Task: estimate the r²SCAN molecular dynamics result for the recoil ejection of N from the surface of initially bare Cu(110), then modified (added N: 11.2 per nm²) (kick along the outward normal to the N atom, which has 4 N-Cu bonds to the surface and is outermost, 0.72 nm² cell at 0 K, one trajectory after a recoil of 6.331 eV).
Answer: peak retarding force on the recoiling nitrogen atom 4.36 eV/Å, upward shift of the nitrogen atom where the force is largest 0.80 Å, off-normal flight angle at the point of N escape 8 °, in-plane kinetic energy of N on leaving the surface 0.01 eV, slab kinetic energy at the moment of N escape 0.29 eV and maximum displacement magnitude among slab atoms when the N recoil has just cleared the surface 0.32 Å